DFT results

MnPtNiGa in F-43m, under 4 GPa pressure by r2SCAN meta-GGA → density of states within about 0.2 eV of the Fermi level 0.583 states/eV per atom, mean Fermi velocity 5.163 10⁵ m/s, spin polarisation near the Fermi level -41.35 %, largest spin moment on one atom 3.826 μB
HfZrTiRuN₄ in P2/m by DFT-LDA → density of states within about 0.2 eV of the Fermi level 0.687 states/eV per atom
Pt₃AgCu₄ in Pmm2, uniaxial strain ε = -2% along [010] by r2SCAN+D3(BJ)-ATM → density of states within about 0.2 eV of the Fermi level 0.445 states/eV per atom, energy relative to the unstrained cell 1.012 meV/atom, uniaxial stress, positive in tension -1.230 GPa
Mg2Co2Ga3 in C2/m, +1% biaxial strain in the (001) plane by r2SCAN meta-GGA → density of states within about 0.2 eV of the Fermi level 0.561 states/eV per atom, energy relative to the unstrained cell 0.992 meV/atom, mean in-plane stress, positive in tension 1.130 GPa
ScZnAlSn in Pmmm by DFT-LDA → density of states within about 0.2 eV of the Fermi level 0.405 states/eV per atom, mean Fermi velocity 6.334 10⁵ m/s, shear modulus (Hill average) 48.72 GPa, Young's modulus (Hill average) 123.2 GPa, Poisson's ratio (Hill average) 0.265, longitudinal speed of sound in a polycrystal 5.031 km/s
ScAg₅As in P4/mmm by DFT-LDA → density of states within about 0.2 eV of the Fermi level 0.557 states/eV per atom
IrRu7 in Fm-3m by DFT (PBEsol) → density of states within about 0.2 eV of the Fermi level 0.966 states/eV per atom
In7Te in Fm-3m by PBEsol+D3(BJ) (remark: doubtful: the k-mesh, or the interpolation on it, may be too coarse) → density of states within about 0.2 eV of the Fermi level 0.386 states/eV per atom
Ag₂Zn₃Ga₃ in R32 by DFT-LDA → density of states within about 0.2 eV of the Fermi level 0.170 states/eV per atom
CaCo₂Ge₂ in I4/mmm, at the lattice parameters of CaCo₂Sn₂ by AM05 (remark: doubtful: a control may not isolate what it is meant to, or may not be quite as described) → density of states within about 0.2 eV of the Fermi level 0.740 states/eV per atom
V₂Re₇ in P-3m1 by rSCAN → density of states within about 0.2 eV of the Fermi level 0.769 states/eV per atom
La₂CrCu₃P₄ in P-4m2, at the lattice parameters of La₂CrIr₃P₄ by DFT (PBEsol) (remark: doubtful) → density of states within about 0.2 eV of the Fermi level 0.457 states/eV per atom